Simulation summary

* β-Si3N4(0001) with 6.0 NH2 and 6.0 NH per nm², etch step (*N)HfF3 + HF(g) + H2O(g) → *NH + HfF4(g) + H2O(g) (HF breaking the last Hf-N back bond, with H2O as the proton's relay; once the site has reacted with 2 HF; Hf in place of the reacting Si atom; the site also has a dative bond to *NH2), 1.50 nm² cell: HSE06-D3(BJ)//r2SCAN+rVV10 (remark: not checked against measurements) ΔE_ads of the co-adsorbed reactant pair (negative if favorable) -1.45 eV, reaction energy ΔE_r (free reactants → free products) 0.66 eV, ΔE_rxn from isolated reactants to adsorbed products (before desorption) -1.88 eV, energy change on desorption of both gaseous product molecules 2.54 eV
* hydroxylated α-quartz SiO2(0001) with 9.7 geminal silanols per nm², etch step (*O)2SiF2 + HF(g) + NH3(g) → (*O)SiF3 + *OH + NH3(g) (HF breaking the Si-O back bond, with NH3 as the proton's relay), 1.44 nm² cell: HSE06-D3(BJ)//r2SCAN+rVV10 (remark: not checked against measurements) pre-reaction coadsorption energy of both molecules, negative when bound -1.49 eV, reaction energy ΔE = E(separated products) − E(separated reactants) 0.09 eV, lowest reaction energy found among the sites, separated reactants to separated products -0.27 eV, energy of reaction from the isolated reactants to the adsorbed products, without desorption -0.47 eV